Simulation summary

DFT-r2SCAN run on orthorhombic Ag1 Br3 Cl3 Cs2 Cu1 in Fmm2 finished: strong-absorption edge at α = 10 × 10⁴ cm⁻¹ = 0.249 eV, reflectance at 589 nm = 13.13 %, n at 589 nm = 1.384, imaginary refractive index (589 nm) = 0.830, n at 193 nm = 2.044, imaginary refractive index (193 nm) = 0.341
MS-PBEl run on Be4Si4SbNAs6 in P1 finished: strong-absorption edge at α = 10 × 10⁴ cm⁻¹ = 2.654 eV, reflectance at 589 nm = 32.87 %, n at 589 nm = 3.675, imaginary refractive index (589 nm) = 0.204, n at 193 nm = 1.705, imaginary refractive index (193 nm) = 2.740
DFT-HSE06 run on tetragonal ordered BaSi₀.₅Ge₀.₅N₂ in I4̄ finished: strong-absorption edge at α = 10 × 10⁴ cm⁻¹ = 4.230 eV, reflectance at 589 nm = 15.51 %, n at 589 nm = 2.300, imaginary refractive index (589 nm) = 0.000, n at 193 nm = 2.684, imaginary refractive index (193 nm) = 1.055
DFT-r2SCAN run on MgHfTiO5 in Cmc21 finished: strong-absorption edge at α = 10 × 10⁴ cm⁻¹ = 4.165 eV, reflectance at 589 nm = 12.93 %, n at 589 nm = 2.123, imaginary refractive index (589 nm) = 0.000, n at 193 nm = 2.550
GW (G0W0@r2SCAN) run on monoclinic O8 Sc1 Ta2 Y1 in P2 finished: strong-absorption edge at α = 10 × 10⁴ cm⁻¹ = 6.431 eV, reflectance at 589 nm = 11.87 %, n at 589 nm = 2.051, imaginary refractive index (589 nm) = 0.000, n at 193 nm = 2.983, imaginary refractive index (193 nm) = 0.134
DFT-r2SCAN run on orthorhombic Ba3 O2 S3 Si1 in Cmm2 finished: strong-absorption edge at α = 10 × 10⁴ cm⁻¹ = 3.774 eV, reflectance at 589 nm = 13.44 %, n at 589 nm = 2.158, imaginary refractive index (589 nm) = 0.000, n at 193 nm = 2.576, imaginary refractive index (193 nm) = 1.113
DFT-r2SCAN run on K4LiAg3Ti2S8 in P1 finished: strong-absorption edge at α = 10 × 10⁴ cm⁻¹ = 2.280 eV, reflectance at 589 nm = 20.41 %, n at 589 nm = 2.605, imaginary refractive index (589 nm) = 0.310, n at 193 nm = 1.841, imaginary refractive index (193 nm) = 1.111
DFT-PBEsol run on ST12 elemental silicon finished: strong-absorption edge at α = 10 × 10⁴ cm⁻¹ = 1.656 eV, reflectance at 589 nm = 61.36 %, n at 589 nm = 7.041, imaginary refractive index (589 nm) = 2.869, n at 193 nm = 0.659, imaginary refractive index (193 nm) = 2.731 [experiment: Si (diamond, Fd-3m): refractive index 3.4 (300 K)]
mBJ run on monoclinic Ag1 Au1 Ca1 S4 Si1 in C2 finished: strong-absorption edge at α = 10 × 10⁴ cm⁻¹ = 3.440 eV, reflectance at 589 nm = 17.67 %, n at 589 nm = 2.450, imaginary refractive index (589 nm) = 0.008, n at 193 nm = 2.290, imaginary refractive index (193 nm) = 1.479
DFT-r2SCAN run on LiHfRhPb in F-43m finished: strong-absorption edge at α = 10 × 10⁴ cm⁻¹ = 1.802 eV, reflectance at 589 nm = 51.02 %, n at 589 nm = 5.620, imaginary refractive index (589 nm) = 1.441, n at 193 nm = 0.878, imaginary refractive index (193 nm) = 2.766
rMGGAC run on tetragonal Ag2 Li1 P1 Se4 in I4̄2m finished: strong-absorption edge at α = 10 × 10⁴ cm⁻¹ = 2.535 eV, reflectance at 589 nm = 22.38 %, n at 589 nm = 2.791, imaginary refractive index (589 nm) = 0.112, n at 193 nm = 1.978, imaginary refractive index (193 nm) = 1.240
DFT-PBEsol run on orthorhombic scandium orthoniobate (ScNbO₄) in Cmcm finished: strong-absorption edge at α = 10 × 10⁴ cm⁻¹ = 4.410 eV, reflectance at 589 nm = 14.67 %, n at 589 nm = 2.242, imaginary refractive index (589 nm) = 0.000, n at 193 nm = 2.231, imaginary refractive index (193 nm) = 1.369